Simulation summary

formula, symmetry, system, method, remark, static relative permittivity, experimental value
trigonal ordered Mg₀.₂₅Cd₀.₅Zn₀.₂₅S, "P3m1, No. 156", -, DFT-PBEsol, -, 9, -
Cd5ZnS6, P3m1, -1% biaxial strain in the (0001) plane, DFT-PBEsol, doubtful, 9, -
Rb4HCl3, P4/mmm, -0.5% biaxial strain in the (100) plane, DFT-PBEsol, -, 9, -
MgH2, Pnma, -, DFT-r2SCAN, -, 25, -
monoclinic Ga₂O₃, "C2/c, No. 15", in the Al₂O₃ lattice, DFT-PBEsol, -, 7, unstrained Ga2O3 (C2/m): static permittivity 10 (approximate)
trigonal Sc₂InN₃, "P-3m1, No. 164", -, DFT-r2SCAN, -, 42, -
orthorhombic LiSi₂N₃, "Cmc2₁, No. 36", applied [100]–[001] shear of +3.38%, DFT (LDA), -, 9, -
MgCdZnO3, Imm2, +3% uniaxial strain along [100], DFT-PBE, doubtful, 10, -
calcite-type ScBO₃, -, -, DFT-PBEsol, -, 14, -
orthorhombic ordered Mg₀.₅Cd₀.₅Se₀.₇₅Te₀.₂₅, "Pmm2, No. 25", -, DFT-PBE, doubtful, 9, -
trigonal ordered Sn₀.₁₂₅Si₀.₈₇₅C, "P3m1, No. 156", -, DFT-PBEsol, -, 11, -
cubic ordered Cd₀.₇₅Zn₀.₂₅S, "P-43m, No. 215", -, DFT (LDA), doubtful, 10, -
NaCl, -, "uniaxial ε_[111] = +3%, ε_⊥ = 0", DFT-PBEsol, -, 6, "unstrained NaCl (halite, Fm-3m): static permittivity 5.9 (100 Hz to 10 MHz)"
rhombohedral Ag₂TaSbO₆, "R-3, No. 148", -, DFT-PBE, -, 30, -
MgZnO2, P3m1, -2.4% uniaxial strain along [11-20], DFT-PBE, -, 8, -
α-Li₃Sb, -, -, DFT-PBE, -, 13, -
Al2PAs, Cm, -, DFT-PBE, -, 11, -
trigonal ordered ZnS₀.₇₅Se₀.₂₅, "P3m1, No. 156", -, DFT-PBEsol, -, 9, -
monoclinic ordered Sn₀.₅Si₀.₅O₂, "P2, No. 3", -, DFT-PBEsol, -, 7, -
trigonal ordered Sc₀.₅In₀.₅N, "P3m1, No. 156", (0001) plane strained biaxially by +1.2%, DFT-PBE, -, 14, -
AlN, -, applied [1-100]–[0001] shear of +1.12%, DFT-PBEsol, -, 9, "unstrained AlN (wurtzite, P63mc): static permittivity 8.8"
CsAu3Se2, P-3m1, -1.5% biaxial strain in the (10-10) plane, DFT-PBEsol, -, 10, -
rhombohedral Be₃HgS₂Te₂, "R3m, No. 160", -, DFT-PBE, doubtful, 12, -
rhombohedral NaAsNF, "R3m, No. 160", -, PBE+D3(BJ), -, 13, -
Ga6PN5, P31m, +1.5% biaxial strain in the (0001) plane, DFT-PBEsol, doubtful, 13, -
trigonal Se, "P3₁21, No. 152", (0001) plane strained biaxially by +2%, PBE+D3(BJ), doubtful, 21, "unstrained Se (hexagonal (grey, metallic), P3121): static permittivity 8.5 (at 3.3 cm wavelength)"
trigonal In₃ScAl₂N₆, "P31m, No. 157", -1.6% strain applied along the [11-20] axis, DFT-PBE, doubtful, 12, -
hexagonal ordered AlSe₀.₅S₀.₅, "P-6m2, No. 187", in the Ga₂SeS lattice, PBE+D3(BJ), -, 8, -
trigonal TiSiC₂, "P3m1, No. 156", (0001) plane strained biaxially by +1%, DFT (LDA), doubtful, 20, -
monoclinic ordered Hf₀.₅Ti₀.₅Cl₄, "P2, No. 3", -, PBE+D3(BJ), -, 6, -
HfZrO4, P-4m2, on the lattice of HfGeO4, DFT-PBE, -, 45, "Hf0.5Zr0.5O2 (alloy, mixed orthorhombic/tetragonal): static permittivity 61 (298 K, 10 nm ALD film, oxygen-deficient (0.1 s ozone dose), 1 kHz, zero bias, small-signal capacitance)"
gamma-Ge₃N₄, "Fd-3m, No. 227", -, DFT-r2SCAN, -, 15, Ge3N4 (phase not stated): static permittivity 6.5 (film)